Computed values

[DFT (PBEsol)] Li2TiO3 (lithium metatitanate) in Immm, (010) slab, 7.9 Å slab: E_surf = 0.6 J m⁻²